Simulation summary

Rb6K2Nb2O9 (space group P-1) was studied in LDA, where its density ρ equals 3.94 g cm⁻³. Within r2SCAN, YAgS2 (space group Pm) is found to have a density ρ of 5.04 g cm⁻³ and an energy of cohesion of 4.74 eV/atom. TiFeCo (space group Imma) was studied in r2SCAN, where its density ρ equals 6.96 g cm⁻³, its ΔE vs. competing phases equals 69 meV/atom, its energy of cohesion equals 4.93 eV/atom and its DOS at the Fermi level equals 0.92 per eV per atom. GdPd2Ga3 (space group P6/mmm) was studied in r2SCAN, where its density ρ equals 9.19 g cm⁻³, its ΔE vs. competing phases equals 11 meV/atom, its energy of cohesion equals 4.22 eV/atom and its DOS at the Fermi level equals 0.35 per eV per atom. BiSCl (space group P21/m) was studied in r2SCAN+rVV10, where its density ρ equals 5.78 g cm⁻³, its ΔE vs. competing phases equals 13 meV/atom and its energy of cohesion equals 3.13 eV/atom. In the lab, BiSCl (Pnma) shows a density of 6.04 g/cm³ (298 K, X-ray). Within r2SCAN, CaMgS2 (space group Fd-3m) is found to have a density ρ of 2.63 g cm⁻³ and an energy of cohesion of 4.47 eV/atom. Sc2Pt2In (space group P4/mbm) was studied in r2SCAN, where its density ρ equals 10.38 g cm⁻³, its ΔE vs. competing phases equals 1 meV/atom, its energy of cohesion equals 5.51 eV/atom and its DOS at the Fermi level equals 0.51 per eV per atom. Th2Ru2In (space group P4/mbm) was studied in r2SCAN, where its density ρ equals 11.58 g cm⁻³, its ΔE vs. competing phases equals 81 meV/atom, its energy of cohesion equals 5.86 eV/atom and its DOS at the Fermi level equals 0.83 per eV per atom. double perovskite Cs2AgInF6 (space group Fm-3m) was studied in r2SCAN, where its density ρ equals 5.39 g cm⁻³, its ΔE vs. competing phases equals -24 meV/atom and its energy of cohesion equals 3.83 eV/atom. CaZn2As2 (space group P-3m1) was studied in r2SCAN+rVV10, where its density ρ equals 5.19 g cm⁻³, its ΔE vs. competing phases equals -95 meV/atom and its energy of cohesion equals 3.14 eV/atom. In experiments on CaZn2As2 (P-3m1), the density is 5.06 g/cm³ (CaAl2Si2 type, X-ray density, X-ray diffraction). Within r2SCAN, EuCuTeF (space group P4/nmm) is found to have a density ρ of 7.44 g cm⁻³, a ΔE vs. competing phases of 35 meV/atom and an energy of cohesion of 4.36 eV/atom. Within r2SCAN+rVV10, PbSe2 (space group I4/mcm) is found to have a density ρ of 7.56 g cm⁻³, a ΔE vs. competing phases of 31 meV/atom, an energy of cohesion of 3.25 eV/atom and a DOS at the Fermi level of 0.01 per eV per atom. Within r2SCAN+D4, GeO (space group Pnma) is found to have a density ρ of 4.71 g cm⁻³ and a ΔE vs. competing phases of 201 meV/atom. Within r2SCAN, Rb5GdO4 (space group I-4m2) is found to have a density ρ of 3.92 g cm⁻³, a ΔE vs. competing phases of 45 meV/atom and an energy of cohesion of 3.65 eV/atom. AcPd2B (space group Cmcm) was studied in r2SCAN, where its density ρ equals 9.01 g cm⁻³, its ΔE vs. competing phases equals 274 meV/atom, its energy of cohesion equals 4.95 eV/atom and its DOS at the Fermi level equals 0.53 per eV per atom. Within r2SCAN+rVV10, LaIn3 (space group Pm-3m) is found to have a density ρ of 7.55 g cm⁻³, a ΔE vs. competing phases of -41 meV/atom, an energy of cohesion of 3.64 eV/atom and a DOS at the Fermi level of 0.57 per eV per atom.